Simulation summary

Within RPBE on r2SCAN+rVV10 geometries, a ferroelectric o-phase (Pca21) Hf₀.₅Zr₀.₅O₂ (111) layer between two grounded Ru (0001) contacts (6 cation planes thick, ordered alloy, hcp Ru strained to fit the film, abrupt single-domain model, polarization counted from cubic fluorite, with W in place of all the outermost cations and 1 O added for each outermost cation at its top interface) (remark: not checked against measurements; such voltages were far off in lab checks, mostly with the wrong sign) is found to have a built-in voltage (top electron barrier minus bottom, at zero displacement field) of -0.29 V.
Within HSE06-D3(BJ)//r2SCAN+rVV10 with a CCSD(T) cluster correction, the etch step (*O)3SiH + HCl(g) → (*O)3SiCl + H2(g) (HCl replacing H) on low-cristobalite SiO₂(101) carrying 4.9 single silanol (≡Si–OH) sites per nm² (1.63 nm² surface cell) (remark: r2SCAN+rVV10 missed its lab check on barriers) is found to have an activation barrier (from the adsorbed state) of 2.04 eV, a transition-state energy (relative to the separated reactants) of 1.56 eV and a reverse barrier (from the adsorbed products) of 2.54 eV.
Within LAK on r2SCAN geometries, an O atom (bonded to 1 In and 3 Zn; 3.46 Å from the defect) at an O vacancy (charge +2; the missing O was bonded to 3 In and 1 Zn; nearest metals Zn at 2.1 Å, In at 2.4 Å, In at 2.6 Å, In at 2.7 Å and Zn at 2.8 Å) in amorphous In-Zn mixed oxide with a molar In-to-Zn ratio of 1:1 (remark: such values missed their lab check; a learned potential made the glass) is found to have a quadrupole coupling C_Q of ¹⁷O of -1.49 MHz.
Within ωB97M-V//ωB97X-D3(BJ), gaseous ZnI2 (name: zinc diiodide) (remark: not checked against measurements; probably a little low, as the bonds to iodine come out too short) is found to have a vertical electron affinity of 0.36 eV and an anion vertical detachment energy of 2.34 eV.